r²SCAN gives Co substituting for Ga at an a-type threading edge dislocation (TED) in GaN (gallium nitride) (P6_3mc) (Burgers vector 1/3⟨11-20⟩, line along [0001], glide plane (1-100), core structure: 5/7 ring, one defect per 10.4 Å of line) (remark: an electronic state is unsure) a nearest-neighbor distance of Co at the dislocation core, charge state +1 of 1.83 angstrom, a net atomic charge of Co at the dislocation core from Löwdin population analysis, charge state +1 of 1.17 e, a local magnetic moment of Co at the dislocation core, charge state +1 (Hirshfeld partitioning) of 2.31 μ_B, a separation between the most favourable binding site and the centre of the dislocation core in charge state +1 of 1.3 angstrom and a ΔV/V (Voronoi) of its most favorable site in the clean core (q = +1) of 12.8 %.
r²SCAN predicts that interstitial Co in a-C:H (36 at.% H) (defect charge +1, energetically preferred site of each cell, arithmetic mean over cells) (remark: this method missed its lab check; the glass is a bond-switching model) has a nearest-neighbor distance of Co of 1.93 angstrom.
r²SCAN gives interstitial Co in amorphous Zn2SiO4 (defect charge -1, energetically preferred site of each cell, arithmetic mean over cells) (remark: this method missed its lab check; a learned potential made the glass) a nearest-neighbor distance of Co of 2.00 angstrom.